First-principles data

Calculations on an O vacancy with added F near the interface of HfO2/SiO2 on Si0.75Ge0.25(001) strained to Si (0.1 Å into the amorphous SiO2 from interface 1, the upper (001) face of Si0.75Ge0.25 against SiO2) with r2SCAN meta-GGA (remark: one site in one model; not checked against measurements) yield a binding energy (positive if bound) relative to interstitial F 6.5 Å into the Si0.75Ge0.25 (Fermi level at the VBM of Si0.75Ge0.25) of 1.39 eV, a binding energy (positive if bound) relative to interstitial F 6.5 Å into the Si0.75Ge0.25 (Fermi level at mid-gap of Si0.75Ge0.25) of 1.40 eV and a binding energy (positive if bound) relative to interstitial F 6.5 Å into the Si0.75Ge0.25 (Fermi level at the CBM of Si0.75Ge0.25) of 1.62 eV.